Q: What does r2SCAN give for an In atom (neighbours O at 2.07, 2.17, 2.18 and 2.28 Å; H at 1.75 Å; nearest metal Ga at 3.22 Å; 1.75 Å from the defect) at interstitial H (charge -1; as H on metal; nearest metals In at 1.8 Å, Ga at 2.5 Å, Zn at 2.7 Å, In at 3.0 Å and Ga at 3.1 Å) in a-InGaZnO (In:Ga:Zn = 3:2:1) (remark: such values missed their lab check, which had only other elements; a learned potential made the glass; usually not the lowest form at this charge)?
A: The ¹¹⁵In nuclear quadrupole coupling constant (C_Q) is -433 MHz and the asymmetry ηQ of the quadrupole coupling tensor is 0.38.

Q: What does r2SCAN give for an In atom (bonded to 6 O; 3.76 Å from the defect) at interstitial H (charge +1; as a hydroxyl; nearest metals Zn at 2.4 Å, In at 2.7 Å, In at 2.8 Å, In at 3.0 Å and In at 3.5 Å) in indium zinc oxide (amorphous, 5 In per 1 Zn) (remark: such values missed their lab check, which had only other elements; a learned potential made the glass)?
A: The ¹¹⁵In nuclear quadrupole coupling constant (C_Q) is -282 MHz and the asymmetry ηQ of the quadrupole coupling tensor is 0.17.

Task: estimate the r2SCAN result for an In atom (bonded to 6 O; 3.57 Å from the defect) at an O vacancy holding two H (charge 0; as two H on metals; the missing O was bonded to 3 In and 1 Ga; nearest metals In at 2.1 Å, Ga at 2.2 Å, In at 2.3 Å, In at 2.4 Å and In at 3.3 Å) in indium gallium oxide (amorphous, 3 In per 1 Ga) (remark: such values missed their lab check, which had only other elements; a learned potential made the glass).
Answer: ¹¹⁵In nuclear quadrupole coupling constant (C_Q) 141 MHz and asymmetry ηQ of the quadrupole coupling tensor 0.52

Task: estimate the LAK on r2SCAN geometries result for an In atom (bonded to 5 O; to 6 O without the defect; 2.12 Å from the defect) at an O vacancy (charge 0; the missing O was bonded to 4 In; nearest metals In at 1.4 Å, In at 2.1 Å, In at 2.2 Å, In at 2.5 Å and In at 3.8 Å) in a-InGaZnO (In:Ga:Zn = 10:1:1) (remark: such values missed their lab check, which had only other elements; a learned potential made the glass; it may ionize in a larger cell; the sign means little, as η is near 1).
Answer: ¹¹⁵In nuclear quadrupole coupling constant (C_Q) -143 MHz

Q: What does r2SCAN with semicore states give for an In atom (bonded to 4 O at 2.01 to 2.08 Å) in indium zinc oxide (amorphous, 1 In per 2 Zn) (undefected host, quenched structure no. 5) (remark: such values missed their lab check, which had only other elements; a learned potential made the glass)?
A: The ¹¹⁵In nuclear quadrupole coupling constant (C_Q) is 170 MHz.

Task: estimate the LAK on r2SCAN geometries result for an In atom (bonded to 5 O; 3.73 Å from the defect) at an O vacancy (charge +2; the missing O was bonded to 4 In; nearest metals In at 2.2 Å, In at 2.5 Å, In at 2.6 Å, In at 2.7 Å and In at 3.1 Å) in a-InGaZnO (In:Ga:Zn = 3:1:1) (remark: such values missed their lab check, which had only other elements; a learned potential made the glass).
Answer: ¹¹⁵In nuclear quadrupole coupling constant (C_Q) -222 MHz

Task: estimate the r2SCAN with semicore states result for an In atom (bonded to 6 O at 2.11 to 2.39 Å) in amorphous In₂O₃ (undefected host, quenched structure no. 5) (remark: such values missed their lab check, which had only other elements; a learned potential made the glass).
Answer: ¹¹⁵In nuclear quadrupole coupling constant (C_Q) -135 MHz

Task: estimate the r2SCAN with semicore states result for an In atom (bonded to 5 O at 2.03 to 2.19 Å) in indium gallium oxide (amorphous, 2 In per 1 Ga) (undefected host, quenched structure no. 4) (remark: such values missed their lab check, which had only other elements; a learned potential made the glass; the sign means little, as η is near 1).
Answer: ¹¹⁵In nuclear quadrupole coupling constant (C_Q) -355 MHz

Task: estimate the HSE06 on r2SCAN geometries result for an In atom (bonded to 6 O; 2.52 Å from the defect) at interstitial H (charge -1; as a hydroxyl; nearest metals Zn at 2.3 Å, Ga at 2.3 Å, In at 2.5 Å, Ga at 2.8 Å and Ga at 3.0 Å) in a-InGaZnO (In:Ga:Zn = 1:4:1) (remark: such values missed their lab check, which had only other elements; a learned potential made the glass; metals trap two of the electrons, and in HSE06 such forms are almost never as stable as charge +1).
Answer: ¹¹⁵In nuclear quadrupole coupling constant (C_Q) 200 MHz

Q: What does HSE06 on r2SCAN geometries give for an In atom (bonded to 5 O; to 6 O without the defect; 2.50 Å from the defect) at an O vacancy with one H 3.0 Å away (charge -1; as H on metal; the missing O was bonded to 2 Ga and 1 Zn; the metals nearest to the vacant site are Zn at 1.8 Å, In at 2.0 Å, In at 2.5 Å, Ga at 3.3 Å and Ga at 3.5 Å) in a-InGaZnO (In:Ga:Zn = 2:3:1) (remark: such values missed their lab check, which had only other elements; a learned potential made the glass; metals trap two of the electrons, and in HSE06 such forms are almost never as stable as charge +1; includes a lasting rearrangement of the glass)?
A: The ¹¹⁵In nuclear quadrupole coupling constant (C_Q) is 217 MHz.

Task: estimate the HSE06 on r2SCAN geometries result for an In atom (bonded to 5 O; 3.54 Å from the defect) at an O vacancy (charge 0; the missing O was bonded to 1 In, 1 Ga and 1 Zn; nearest metals Ga at 1.7 Å, Zn at 1.9 Å, In at 2.4 Å, Zn at 3.0 Å and Zn at 3.5 Å) in amorphous In-Ga-Zn oxide (In:Ga:Zn = 4:2:3) (remark: such values missed their lab check, which had only other elements; a learned potential made the glass).
Answer: ¹¹⁵In nuclear quadrupole coupling constant (C_Q) -170 MHz

Q: What does HSE06 on r2SCAN geometries give for an In atom (bonded to 6 O; 3.96 Å from the defect) at interstitial H (charge -1; as H on metal; nearest metals Zn at 1.6 Å, Zn at 1.7 Å, In at 3.3 Å, Zn at 3.5 Å and In at 3.6 Å) in indium zinc oxide (amorphous, 1 In per 1 Zn) (remark: such values missed their lab check, which had only other elements; a learned potential made the glass; usually not the lowest form at this charge)?
A: The ¹¹⁵In nuclear quadrupole coupling constant (C_Q) is -306 MHz.

Task: estimate the LAK on r2SCAN geometries result for an In atom (bonded to 6 O at 2.10 to 2.47 Å) in indium gallium oxide (amorphous, 1 In per 2 Ga) (undefected host, quenched structure no. 5) (remark: such values missed their lab check, which had only other elements; a learned potential made the glass).
Answer: ¹¹⁵In nuclear quadrupole coupling constant (C_Q) -226 MHz

Q: What does LAK on r2SCAN geometries give for an In atom (bonded to 6 O; 3.85 Å from the defect) at an O vacancy (charge 0; the missing O was bonded to 4 In; nearest metals In at 1.9 Å, In at 2.2 Å, In at 2.3 Å, In at 2.7 Å and In at 3.9 Å) in a-InGaZnO (In:Ga:Zn = 4:1:1) (remark: such values missed their lab check, which had only other elements; a learned potential made the glass)?
A: The ¹¹⁵In nuclear quadrupole coupling constant (C_Q) is -197 MHz.

Task: estimate the r2SCAN result for an In atom (bonded to 6 O; to 5 O without the defect; 2.65 Å from the defect) at interstitial H (charge -1; as a hydroxyl; nearest metals In at 2.7 Å, Zn at 2.7 Å, Zn at 2.7 Å, Ga at 2.9 Å and Zn at 3.0 Å) in a-InGaZnO (In:Ga:Zn = 2:1:2) (remark: such values missed their lab check, which had only other elements; a learned potential made the glass; metals trap two of the electrons, and in HSE06 such forms are almost never as stable as charge +1; includes a lasting rearrangement of the glass).
Answer: ¹¹⁵In nuclear quadrupole coupling constant (C_Q) -198 MHz and asymmetry ηQ of the quadrupole coupling tensor 0.63

Q: What does r2SCAN give for an In atom (bonded to 6 O; 3.83 Å from the defect) at an O vacancy holding one H (charge +1; as H on metal; the missing O was bonded to 1 In and 2 Ga; nearest metals Ga at 1.6 Å, In at 2.2 Å, Ga at 2.8 Å, In at 3.4 Å and Ga at 3.6 Å) in indium gallium oxide (amorphous, 1 In per 1 Ga) (remark: such values missed their lab check, which had only other elements; a learned potential made the glass; includes a lasting rearrangement of the glass)?
A: The ¹¹⁵In nuclear quadrupole coupling constant (C_Q) is 350 MHz and the asymmetry ηQ of the quadrupole coupling tensor is 0.40.

Q: What does r2SCAN give for an In atom (bonded to 6 O; 3.71 Å from the defect) at an O vacancy (charge +2; the missing O was bonded to 2 Ga and 2 Zn; nearest metals Ga at 1.9 Å, Zn at 2.4 Å, Ga at 2.4 Å, Zn at 2.5 Å and Zn at 3.6 Å) in a-InGaZnO (In:Ga:Zn = 2:1:3) (remark: such values missed their lab check, which had only other elements; a learned potential made the glass; includes a lasting rearrangement of the glass)?
A: The ¹¹⁵In nuclear quadrupole coupling constant (C_Q) is -186 MHz and the asymmetry ηQ of the quadrupole coupling tensor is 0.47.

Task: estimate the HSE06 on r2SCAN geometries result for an In atom (bonded to 5 O; to 6 O without the defect; 3.12 Å from the defect) at interstitial H (charge -1; as a hydroxyl; nearest metals In at 2.5 Å, In at 2.6 Å, In at 2.6 Å, Ga at 2.7 Å and Zn at 3.0 Å) in a-InGaZnO (In:Ga:Zn = 5:1:3) (remark: such values missed their lab check, which had only other elements; a learned potential made the glass; it may ionize in a larger cell; metals trap two of the electrons, and in HSE06 such forms are almost never as stable as charge +1; the sign means little, as η is near 1).
Answer: ¹¹⁵In nuclear quadrupole coupling constant (C_Q) -208 MHz

Task: estimate the LAK on r2SCAN geometries result for an In atom (bonded to 5 O and 1 H; to 6 O without the defect; 1.85 Å from the defect) at an O vacancy with one H 4.4 Å away (charge -1; as H on metal; the missing O was bonded to 2 In and 2 Zn; the metals nearest to the vacant site are In at 1.8 Å, In at 2.0 Å, Zn at 2.2 Å, Zn at 3.2 Å and In at 3.5 Å) in indium zinc oxide (amorphous, 2 In per 1 Zn) (remark: such values missed their lab check, which had only other elements; a learned potential made the glass; the structure isn't a minimum in HSE06; it may ionize in a larger cell; metals trap two of the electrons, and in HSE06 such forms are almost never as stable as charge +1).
Answer: ¹¹⁵In nuclear quadrupole coupling constant (C_Q) 157 MHz

Task: estimate the LAK on r2SCAN geometries result for an In atom (bonded to 6 O; to 5 O without the defect; 2.56 Å from the defect) at interstitial H (charge +1; as a hydroxyl; nearest metals In at 2.6 Å, In at 2.6 Å, Zn at 2.7 Å, Zn at 2.7 Å and In at 3.0 Å) in a-InGaZnO (In:Ga:Zn = 5:1:6) (remark: such values missed their lab check, which had only other elements; a learned potential made the glass).
Answer: ¹¹⁵In nuclear quadrupole coupling constant (C_Q) 301 MHz

Q: What does LAK on r2SCAN geometries give for an In atom (bonded to 5 O; 3.38 Å from the defect) at two interstitial H from a split H2 (charge 0; as one H on metal and a hydroxyl; the metals nearest to either H are In at 1.7 Å, Zn at 2.5 Å, Ga at 2.6 Å, In at 2.6 Å and Ga at 3.0 Å) in a-InGaZnO (In:Ga:Zn = 2:1:1) (remark: such values missed their lab check, which had only other elements; a learned potential made the glass; the structure isn't a minimum in HSE06)?
A: The ¹¹⁵In nuclear quadrupole coupling constant (C_Q) is -500 MHz.

Task: estimate the LAK on r2SCAN geometries result for an In atom (bonded to 5 O; 3.23 Å from the defect) at an O vacancy (charge 0; the missing O was bonded to 1 In and 2 Zn; nearest metals Zn at 1.7 Å, Zn at 1.8 Å, In at 1.8 Å, In at 3.2 Å and Ga at 3.5 Å) in a-InGaZnO (In:Ga:Zn = 3:1:2) (remark: such values missed their lab check, which had only other elements; a learned potential made the glass).
Answer: ¹¹⁵In nuclear quadrupole coupling constant (C_Q) -196 MHz

Q: What does HSE06 on r2SCAN geometries give for an In atom (bonded to 6 O; 3.92 Å from the defect) at an O vacancy (charge +2; the missing O was bonded to 2 Ga and 1 Zn; nearest metals Zn at 2.1 Å, Ga at 2.4 Å, Zn at 2.9 Å, Ga at 2.9 Å and In at 3.1 Å) in amorphous InGaZnO₄ (remark: such values missed their lab check, which had only other elements; a learned potential made the glass)?
A: The ¹¹⁵In nuclear quadrupole coupling constant (C_Q) is 177 MHz.

Q: What does r2SCAN give for an In atom (bonded to 5 O; 3.37 Å from the defect) at an O vacancy (charge 0; the missing O was bonded to 1 In and 3 Zn; nearest metals Zn at 1.7 Å, Zn at 1.7 Å, Zn at 1.7 Å, In at 2.5 Å and In at 3.4 Å) in indium zinc oxide (amorphous, 1 In per 5 Zn) (remark: such values missed their lab check, which had only other elements; a learned potential made the glass)?
A: The ¹¹⁵In nuclear quadrupole coupling constant (C_Q) is -95 MHz and the asymmetry ηQ of the quadrupole coupling tensor is 0.42.